| compound | system | method | remark | result |
|---|---|---|---|---|
| Si0.5Ge0.5(100)-(2×1), with one H on each dimer atom | etch step (*Ge)(*GeH)(*Si)SiH + H(g) → (*Ge)(*GeH)SiH2 + *Si• (H• breaking the Si-Si back bond), at a site with one Si that starts bonded to H at 1.49, Si at 2.36, Ge at 2.40 and Ge at 2.45 Å, whose 2.36 Å bond breaks, 1.22 nm² cell | HSE06-D3(BJ)//r2SCAN+rVV10 | its k-points omit Γ, so the gap may be too wide; one random arrangement of the alloy | theoretical energy gap Eg of the thin slab with its surface states prior to the reaction 2.07 eV; E_HOMO (slab, before reaction, vs. vacuum) -5.27 eV; LUMO level of the slab before the etch step (E_vac = 0) -3.20 eV; theoretical band gap of the thin slab with adsorbed products, including surface states 1.16 eV |
| SiMe2(NMe2)2 adsorbed on hydroxylated hexagonal La2O3(0001), with 10.0 OH per nm² | coverage 0.83 per nm², intact | r2SCAN+rVV10 | not checked against measurements; one of several forms of this termination; the surface is metastable, as it has a lower form | E_slab+ads − E_slab − E_ads,free -0.98 eV |
| H⁻ production by DEA to gas-phase CH2Cl2 with CHCl2 as the neutral fragment | - | B2GP-PLYP-D3(BJ)//ωB97X-D3(BJ) | not checked against measurements | Eth (thermochemical, 0 K) 3.46 eV |
| formation of [TaF6]⁻ and H2O from [TaF5(OH)]⁻ and HF in aqueous media | - | PBE0-D3(BJ)/SMD//B3LYP-D4 with no outer waters | not checked against measurements, and ωB97M-V/SMD's mean absolute error on binding constants is 8.1 log units | log K at 25 °C 7.3 |
| surface decomposition of SiClF* to SiCl* + F* on the Si termination of CoSi2(111) | - | optB88-vdW//rev-vdW-DF2 | not checked against measurements | ΔE_rxn (species adsorbed separately) 0.33 eV |
| single Ti atom on unsupported 1H-phase MoS2 monolayer with one Mo atom removed | where it lands, in a periodic sheet of 80 atoms | r2SCAN+rVV10 | - | highest occupied eigenvalue aligned to the electrostatic vacuum potential on the atom's side -6.05 eV; E_LUMO − E_vac (atom side) -5.76 eV |
| electron attachment to an isolated ScH2(OH) molecule with dissociation into neutral ScH2 and the OH⁻ anion | - | B2GP-PLYP-D3(BJ)//ωB97X-D3(BJ) | not checked against measurements | Eth (thermochemical, 0 K) 3.94 eV |
| lone W ad-atom directly on AlN(10-10), with no layer in between | - | transition-state theory on r2SCAN+rVV10 | this method missed its lab check on barriers; assumes that the spin changes freely along the path | adatom hop rate per path along the easy diffusion direction at 25 °C 1.1e+06 s⁻¹; adatom hop rate per path along the easy diffusion direction at 100 °C 2.3e+07 s⁻¹; adatom hop rate per path along the easy diffusion direction at 250 °C 6.9e+08 s⁻¹; adatom hop rate per path along the easy diffusion direction at 400 °C 4.6e+09 s⁻¹ |